DFT results

According to r2SCAN meta-GGA, AuYOTe (space group Cmme) has a C11 of 157 GPa, a C12 of 47.1 GPa, a C13 of 58.3 GPa, a C22 of 163 GPa, a C23 of 44.2 GPa and a C33 of 129 GPa.